formula, space group, case, theory, remark, result
GeO2 glass, -, "reaction Ge-O + H2 → Ge-H + H-O of one molecule with one Ge-O bond, one scissile bond of 1.77 Å selected for a low-lying transition state, with 4 O around the target Ge and 2 Ge around the leaving O, whose other bond is at 116° to it", r²SCAN+rVV10, a learned potential made the glass; reducing the cations instead may be far more favourable, zero-point correction to the transition-state energy (relative to the free gas and the empty glass) 0.09 eV; zero-point correction to the reaction energy (from the free gas and the empty glass) 0.23 eV
"amorphous multicomponent oxide with In, Ga and Zn cations in a mole ratio of 5:1:3", -, "In atom (bonded to 5 O; to 6 O without the defect; 2.36 Å from the defect) at an O vacancy holding two H (charge 0; as two H on metals; the missing O was bonded to 3 In and 1 Ga; nearest metals Ga at 1.9 Å, In at 2.3 Å, In at 2.3 Å, In at 2.4 Å and In at 3.5 Å)", r2SCAN, not checked against measurements; a learned potential made the glass; with the core hole its sign may differ, initial-state In 1s binding-energy shift (relative to its element's mean in the defect-free film) 0.50 eV; initial-state In 1s binding-energy shift (relative to the same atom without the defect) 0.27 eV
cubic NiAl, No. 221, "interstitial S diffusion, exposed to S2 at 1 bar, extrapolated from infinite dilution, ignoring compound formation", PBEsol + harmonic transition-state theory on rescaled r²SCAN geometries and vibrations, "not checked against measurements; the small cell strains the saddle, raising its energy", log10 of the permeability in atoms/(m s) (100 °C) -28.7; log10 of the permeability in atoms/(m s) (400 °C) -8.0; log10 of the permeability in atoms/(m s) (800 °C) 1.5
tetragonal Ru2Al3, No. 139, "vacancy on the Al sublattice, 4e sublattice of Al", r²SCAN + dilute-defect thermodynamics, not checked against measurements, effective formation energy at low temperature (stoichiometric crystal) 2.38 eV
Ta at the (11-24)[1-100] symmetric tilt grain boundary in hcp Ru, -, one solute atom per 0.65 nm², r2SCAN, only its sign was checked against measurements; the host has moments that may be an artifact, Rice-Wang change in the work of separation per solute atom (negative if embrittling) (solute left where the cleavage finds it) 0.08 eV; change in the work of separation per area (solute left where the cleavage finds it) 0.02 J/m²
gas-phase reaction Ti(OMe)4(OH2) → Ti(OMe)4 + H2O, -, -, r²SCAN-D4//PBE0-D3(BJ), not checked against measurements, bond dissociation enthalpy at 298 K 37.6 kJ/mol
isolated system of one neutral titanium atom and one neutral zirconium atom, -, "state: lowest found, energy reference: free atoms", scalar-relativistic LDA, not checked against measurements, interaction energy (0.6 Å apart) 857.1 eV; interaction energy (0.7 Å apart) 511.0 eV; interaction energy (0.8 Å apart) 302.4 eV; interaction energy (0.9 Å apart) 180.4 eV; interaction energy (1 Å apart) 111.3 eV; interaction energy (1.1 Å apart) 67.78 eV
InGaZnO4 in the amorphous phase, -, "Zn atom (neighbours O at 1.90, 2.02, 2.04 and 2.32 Å; H at 1.78 Å; nearest metal Zn at 2.93 Å; 1.78 Å from the defect) at an O vacancy holding two H (charge +1; as two H on metals; the missing O was bonded to 2 In, 1 Ga and 1 Zn; nearest metals Ga at 2.1 Å, In at 2.2 Å, Zn at 2.3 Å, In at 2.5 Å and Zn at 3.2 Å)", HSE06 on r²SCAN geometries, a learned potential made the glass; the structure isn't a minimum in HSE06; the isotropic part lacks core polarization; this form is never the stable one in HSE06, isotropic ⁶⁷Zn hyperfine coupling -33.0 MHz; principal ⁶⁷Zn hyperfine value (smallest in size) -18.3 MHz; principal ⁶⁷Zn hyperfine value (middle in size) -35.9 MHz; principal ⁶⁷Zn hyperfine value (largest in size) -44.9 MHz
one Cr atom on an unsupported 1H-MoS2 monolayer in which a single Mo is replaced with Re, -, -, rev-vdW-DF2 on r²SCAN+rVV10 geometries, not checked against measurements; the top is a crossing of two electronic states; assumes that the spin changes freely, barrier to pass through the sheet from where it lands 1.06 eV
amorphous In-Ga-Zn oxide (In:Ga:Zn = 1:3:2), -, "O atom (bonded to 2 Ga and 1 Zn at 1.85 to 1.94 Å) (the higher in coupling of 2 such), defect-free, quenched sample 1", HSE06 on r²SCAN geometries, such values missed their lab check; a learned potential made the glass, quadrupole coupling C_Q of ¹⁷O 6.09 MHz
wurtzite GaN with 16.7% Sc on the cation sublattice, -, "(0001)-oriented film at +2% epitaxial strain, biaxial, one Ga40Sc8N48 special quasirandom structure, uniform switching through the hexagonal layered (h-BN-type) phase", HSE06 on r²SCAN+rVV10 geometries, -, calculated band gap (at the transition state) 3.0 eV
splitting of the PO adsorbate into oxygen and phosphorus adatoms on the silicon-terminated (011) face of PtSi (unit-cell edges b < a < c), -, -, rev-vdW-DF2, not checked against measurements; the surface itself rearranges, reaction energy (each species adsorbed separately) 0.62 eV
the reaction CH2* → CH* + H* on Si-terminated tetragonal MoSi2(112), -, -, rev-vdW-DF2, not checked against measurements; the surface itself rearranges, reaction energy (each species adsorbed separately) -0.31 eV
hexagonal CdSe, -, Gd on the Cd site, HSE06 + a hydrogenic model with r²SCAN's band mass, "spin-orbit coupling matters here, and is left out; this method missed its lab check; 4f levels left out", transition level above valence band (+1/0) 1.57 eV; transition level below conduction band (+1/0) 0.02 eV
"amorphous multicomponent oxide with In, Ga and Zn cations in a mole ratio of 3:1:2", -, "O atom (bonded to 2 In and 2 Zn; 3.62 Å from the defect) at an O vacancy holding one H (charge +1; as H on metal; the missing O was bonded to 2 In, 1 Ga and 1 Zn; nearest metals In at 2.0 Å, In at 2.2 Å, Ga at 2.3 Å, Zn at 2.9 Å and Ga at 3.3 Å)", r2SCAN, such values missed their lab check; a learned potential made the glass, quadrupole coupling C_Q of ¹⁷O 2.56 MHz; field-gradient asymmetry η 0.49
OH-terminated amorphous SiO2 (4.1 OH nm⁻²), -, "reaction O-H* + HfCpCl3 → O-Hf(C5H5)Cl2* + HCl (HfCpCl3 = trichloro(cyclopentadienyl)hafnium) at a full inhibitor layer of bis(dimethylamino)dimethylsilane (bound by SiMe2(NMe2)2 + H* → SiC4H12N* + C2H7N; 2.1 per nm²), cell footprint 1.45 nm²", rev-vdW-DF2//r²SCAN+rVV10, not checked against measurements; one patch of a glass that a learned potential made; the slab has a lower form, "transition-state energy (relative to the separated reactants) 0.47 eV; activation barrier (from the adsorbed state) 1.19 eV; shift of the transition-state energy by the inhibitor (inhibited less uninhibited surface, each at its best site) 0.80 eV; reaction energy (from the separated reactants to the adsorbed products) 0.46 eV; reaction energy (from the separated reactants to the separated products) 0.54 eV"
OH-terminated amorphous TiO2 (4.1 OH nm⁻²), -, "reaction O-H* + RuO4 → O-RuO3(OH)*, 10 Pa gas pressure, 1.46 nm² cell", transition-state theory on optB88-vdW//r²SCAN+rVV10, r2SCAN+rVV10 missed its lab check on sticking probabilities; one patch of a glass that a learned potential made, "Arrhenius activation energy of the reaction from the adsorbed state (250 °C) 1.10 eV; log10 of the rate constant of the reaction from the adsorbed state in s⁻¹ (250 °C) 0.8; log10 of the reverse rate constant in s⁻¹ (250 °C) 9.4; log10 of the forward rate per site in s⁻¹, ignoring the reverse reaction (250 °C) -6.4"
amorphous In-Ga-Zn oxide (In:Ga:Zn = 1:2:1), -, "O atom (neighbours Zn at 1.98 Å (which has 4 O), Zn at 2.00 Å (4 O), In at 2.17 Å (6 O), In at 2.22 Å (5 O); 2.65 Å from the defect) at interstitial H (charge -1; as H on metal; nearest metals In at 1.8 Å, Ga at 2.2 Å, Ga at 2.7 Å, Zn at 3.1 Å and In at 3.1 Å)", HSE06 ΔSCF on r²SCAN geometries, "not checked against measurements; a learned potential made the glass; usually not the lowest form at this charge; without the cell's charged background, about 0.2 eV higher per unit of positive charge", core-level O 1s binding-energy shift (relative to its element's mean in the defect-free film) -0.54 eV
electron-impact ion-pair formation from gas-phase GeClI3 giving GeClI2⁺ and I⁻, -, -, PBE0-D3(BJ)//ωB97X-D3(BJ), not checked against measurements, thermochemical threshold energy at 0 K 7.26 eV
gas-phase dissociative ionization e⁻ + Te(SiMe3) → Te + SiMe3⁺ + 2 e⁻, -, -, PBE0-D3(BJ)//ωB97X-D3(BJ), not checked against measurements, thermochemical threshold energy at 0 K 9.16 eV
"Si(100)-(2×1), with one H on each dimer atom", -, "reaction Hf(MeCp)2Me(OMe) → Hf(MeCp)2(OMe)* + Me* (opening one of the surface's Si-Si bonds; Hf(MeCp)2Me(OMe) = methoxo(methyl)bis(methylcyclopentadienyl)hafnium), 1.18 nm² cell", ωB97M-V//r²SCAN+rVV10, "r2SCAN+rVV10 missed its lab check on barriers; from a constrained structure, not a true saddle", activation barrier (from the adsorbed state) 1.51 eV; transition-state energy (relative to the separated reactants) 0.66 eV
fcc Pb, -, "(110) surface orientation, [1-10] transport direction, no grain boundaries, purely diffuse surface scattering", r²SCAN + a Boltzmann size-effect model, not checked against measurements; the phonons aren't converged; the lattice has imaginary phonons at 295 K in one or more functionals, square-wire resistivity at 295 K (5 nm wide) 34.8 μΩ cm; square-wire resistivity at 295 K (10 nm wide) 25.8 μΩ cm; square-wire resistivity at 295 K (20 nm wide) 21.5 μΩ cm
glassy HfOF2, -, "ligand transfer F* + AlCl(CH3)2 → CH3* + AlFCl(CH3), which hands CH3 to a top Hf atom (originally bonded to 6 F), simulation cell with a 1.39 nm² cross-section parallel to the surface", HSE06-D3(BJ)//r²SCAN+rVV10, r2SCAN+rVV10 missed its lab check on barriers; a higher saddle may lie on the way; a lower path may exist; one site of one small amorphous model; the barrier may be largely the molecule's release from another site, "activation barrier (from the adsorbed state) 1.34 eV; transition-state energy (relative to the separated reactants) -0.66 eV; reverse barrier (from the adsorbed products) 1.40 eV; overall barrier (largest rise from any state to a later one, desorption included) 2.45 eV"
Ni2Si, Pnma, "F trapped at a vacancy of Ni, the lowest of the inequivalent Ni sites, F next to 1 Si, including the vacancy's formation, F taken from F2 gas, removed Ni referred to the pure element", PBEsol on rescaled r²SCAN geometries, not checked against measurements, solution energy (without zero-point energy) 0.51 eV; solution energy (with zero-point energy from r2SCAN) 0.53 eV